DFT results

r2SCAN predicts that Cr at the Σ5 (210)[001] symmetric tilt grain boundary in fcc Rh (substituting for Rh 1.1 Å from the boundary plane, one solute atom per 0.81 nm²) (remark: this method missed its lab check) has a solute binding energy relative to a substitutional site in bulk Rh, negative if bound of -0.09 eV.
RPBE gives Pd at the Rh/β-Si3N4 coincidence phase boundary, (111) plane of Rh against (0001) plane of β-Si3N4 (solute coverage 1 atom per 1.56 nm², 25:3 coincidence cell, 30° rotation, Si3N4 strained 2% and 2%) (remark: not checked against measurements; an idealized interface, with no sites tried inside the Si3N4) a minimum segregation energy over all sites, relative to a substitutional site in bulk Rh (negative if bound) of -0.47 eV.
r2SCAN gives Re at the Rh(111)/TiN(111) coincidence interface with Ti-terminated TiN (substitutional at the Rh site under greatest compression, 1.00 nm² per solute, 16:13 supercell matching, rotation 13.9°, in-plane strain in TiN of -0.4% and -0.4%) (remark: not checked against measurements; an idealized interface, with no sites tried inside the TiN) a solute binding energy relative to a substitutional site in bulk Rh, negative if bound of 0.25 eV.
r2SCAN gives Ge at the coincidence interface of Rh(111) with O-terminated α-quartz SiO2(0001) (substituting on the most open Rh site, one solute atom per 0.81 nm², matched at 13:4 surface cells, rotated by 13.9°, SiO2 strained by -1.5% and -1.5%) (remark: not checked against measurements; an idealized interface, with no sites tried inside the SiO2; may depend strongly on the coverage) a solute binding energy relative to a substitutional site in bulk Rh, negative if bound of -0.75 eV.